- Nb$_5$Ge$_3$B (space group P6$_3$/mcm): r²SCAN calculated VBM–CBM gap 0.00 eV
- CdZnAlAsSe$_2$ (space group P2): r²SCAN G 27 GPa, Young modulus 70 GPa
- Ru$_4$Zn$_2$Si$_3$ (space group R$\bar{3}$m): r²SCAN G 75 GPa, Young modulus 200 GPa
- CsRbSiTe$_3$ (space group P2/m): r²SCAN+rVV10 mass per unit volume 4.15 g/cm^3, energy relative to the most stable decomposition products 10 meV atom⁻¹, E$_{coh}$ 3.14 eV per atom
- Ac$_2$Th (space group I4/mmm), (001)-oriented surface: r²SCAN+rVV10 workfunction 2.80 eV
- In$_5$Ga$_2$Al$_5$TeS$_{17}$ (space group P1): HSE06 calculated smallest direct band-gap energy E$_g$,dir 2.98 eV, bandgap calculated with spin–orbit coupling (SOC) 2.89 eV, mass per unit volume 3.48 g/cm^3, energy relative to the most stable decomposition products 19 meV atom⁻¹
- CoSn-type iron monostannide: r²SCAN maximum local magnetic moment 2.60 μB, saturation magnetization 0.76 T, absolute value of the spin polarization at E$_F$ 7 %, energy by which FM order is favored over the best competing order 12 meV per magnetic atom [experiment: ordered moment = 1.5 μB (B35, for Fe, 77 K)]
- Cu$_2$MgSnSe$_4$ (copper magnesium tin selenide) (space group I$\bar{4}$), H interstitial (H$_{i}$): a hydrogen-like model (on r²SCAN's band mass) (remark: a hydrogen-like estimate) donor transition level below the conduction band minimum 0.01 eV, deepest defect energy level (above the VBM or below the CBM, whichever is closer) 0.01 eV
- Y$_2$CdGa$_3$Ge (space group Cmmm): r²SCAN mass per unit volume 6.60 g/cm^3, energy relative to the most stable decomposition products 141 meV atom⁻¹, E$_{coh}$ 3.61 eV per atom, total density of states (TDOS) at E$_F$ 0.38 per eV per atom
- NaZn13-type BaCu$_{13}$: r²SCAN volume per atom 13.9 Å³ per atom
- Ba$_2$AsCl (space group R$\bar{3}$m), (0001)-oriented surface: HSE06, as a correction to r²SCAN+rVV10 (remark: about 0.6 eV less on a face of like energy) ionization energy (HSE06) 4.20 eV, E$_{vac}$ − E$_{CBM}$ (HSE06, most stable face) 2.51 eV
- KPbCl3 (space group Pnma): r²SCAN+rVV10 magnetic moment 0.00 μB/atom